Simulation summary

Q: What does DFT (r2SCAN) give for Ir<sub>7</sub>Ti (space group Fm-3m, No. 225)?
A: The density of states within about 0.2 eV of the Fermi level is 0.580 states/eV per atom.

Task: estimate the DFT (LDA) result for Al<sub>2</sub>Au<sub>2</sub>InNiTi<sub>3</sub> (space group Amm2, No. 38).
Answer: density of states within about 0.2 eV of the Fermi level 0.854 states/eV per atom

Task: estimate the TM result for B<sub>2</sub>NNi<sub>2</sub>Sr (space group I4/mmm, No. 139) (on the lattice of SrRh2B2N).
Answer: density of states within about 0.2 eV of the Fermi level 0.556 states/eV per atom

Task: estimate the LDA (VWN) result for Co<sub>3</sub>GaSc<sub>2</sub> (space group R-3m, No. 166) (+1% uniaxial strain along [1-100]).
Answer: density of states within about 0.2 eV of the Fermi level 1.162 states/eV per atom

Task: estimate the r²SCAN+SOC result for Au<sub>2</sub>MgY (space group P6<sub>3</sub>/mmc, No. 194).
Answer: density of states within about 0.2 eV of the Fermi level 0.604 states/eV per atom

Task: estimate the GAM result for TaWMoN3 (space group R3).
Answer: density of states within about 0.2 eV of the Fermi level 0.515 states/eV per atom

Q: What does PBEsol+SOC give for BaCaMg (space group I4mm, No. 107)?
A: The density of states within about 0.2 eV of the Fermi level is 1.082 states/eV per atom and the mean Fermi velocity is 3.194 10⁵ m/s.

Task: estimate the revTPSS result for LuSbSr (space group I4/mmm, No. 139).
Answer: density of states within about 0.2 eV of the Fermi level 1.075 states/eV per atom

Q: What does r²SCAN+SOC give for Mo<sub>3</sub>Nb<sub>2</sub>Ta (space group Cmmm, No. 65)?
A: The density of states within about 0.2 eV of the Fermi level is 0.588 states/eV per atom.

Task: estimate the DFT (LDA) result for CaMg<sub>2</sub>Zn<sub>3</sub> (space group P4/mmm, No. 123).
Answer: density of states within about 0.2 eV of the Fermi level 0.388 states/eV per atom

Task: estimate the hybrid DFT (HSE06) result for ScHfP2 (space group I41/amd).
Answer: density of states within about 0.2 eV of the Fermi level 0.289 states/eV per atom

Q: What does DFT (LDA) give for Ag<sub>7</sub>Ir (space group Fm-3m, No. 225)?
A: The density of states within about 0.2 eV of the Fermi level is 0.402 states/eV per atom.

Task: estimate the DFT-PBEsol result for GeSSb<sub>2</sub> (space group I-42d, No. 122).
Answer: density of states within about 0.2 eV of the Fermi level 0.529 states/eV per atom

Task: estimate the rev-vdW-DF2 result for AgRh<sub>2</sub>Zr (space group P4/mmm, No. 123).
Answer: density of states within about 0.2 eV of the Fermi level 0.941 states/eV per atom and mean Fermi velocity 2.874 10⁵ m/s

Task: estimate the rev-vdW-DF2 result for InMn<sub>2</sub>Sn (space group P4/mmm, No. 123) (remark: not the ground state).
Answer: density of states within about 0.2 eV of the Fermi level 0.710 states/eV per atom, mean Fermi velocity 3.456 10⁵ m/s, spin polarisation near the Fermi level -17.03 % and largest spin moment on one atom 2.975 μB

Task: estimate the vdW-DF result for ordered InAs<sub>0.25</sub>Sb<sub>0.75</sub> (space group P3m1, No. 156).
Answer: density of states within about 0.2 eV of the Fermi level 0.058 states/eV per atom

Q: What does OFR2 give for Al<sub>3</sub>AsGaN<sub>3</sub> (space group Amm2, No. 38) (on the lattice of GaAl3N3P)?
A: The density of states within about 0.2 eV of the Fermi level is 0.076 states/eV per atom.

Q: What does DFT-PBEsol give for Hf<sub>2</sub>N<sub>2</sub>Nb (space group R-3m, No. 166)?
A: The density of states within about 0.2 eV of the Fermi level is 0.410 states/eV per atom, the Drude plasma energy (mean over directions) is 4.838 eV, the Drude plasma energy (in the basal plane) is 4.005 eV, the Drude plasma energy (along c) is 6.175 eV, the resistivity times mean free path, ρλ (mean over directions) is 11.67 10⁻¹⁶ Ω m² and the resistivity times mean free path, ρλ (in the basal plane) is 16.37 10⁻¹⁶ Ω m².

Task: estimate the DFT (r2SCAN) result for TiCu2 (space group P6/mmm).
Answer: density of states within about 0.2 eV of the Fermi level 0.653 states/eV per atom, mean Fermi velocity 4.333 10⁵ m/s, Drude plasma energy (mean over directions) 5.200 eV, Drude plasma energy (in the basal plane) 4.610 eV, Drude plasma energy (along c) 6.214 eV and resistivity times mean free path, ρλ (mean over directions) 8.727 10⁻¹⁶ Ω m²

Q: What does WC give for Au<sub>2</sub>Nb (space group P6/mmm, No. 191)?
A: The density of states within about 0.2 eV of the Fermi level is 0.335 states/eV per atom and the mean Fermi velocity is 5.777 10⁵ m/s.

Task: estimate the rMS-RPBEl result for Pb3SnO (space group Pm-3m) (on the lattice of Ca3SnO).
Answer: density of states within about 0.2 eV of the Fermi level 0.221 states/eV per atom

Q: What does r²SCAN+SOC give for CaTi2Pt2 (space group I4/mmm)?
A: The density of states within about 0.2 eV of the Fermi level is 0.589 states/eV per atom.

Task: estimate the vdW-DF3-opt1 result for CdPPt<sub>5</sub> (space group P4/mmm, No. 123).
Answer: density of states within about 0.2 eV of the Fermi level 0.451 states/eV per atom

Q: What does hybrid DFT (HSE06) give for Ba<sub>2</sub>O<sub>6</sub>RuZn (space group Fm-3m, No. 225) (remark: not the ground state; doubtful: the run may have ended in a false, metastable or unconverged electronic or spin state)?
A: The density of states within about 0.2 eV of the Fermi level is 0.443 states/eV per atom.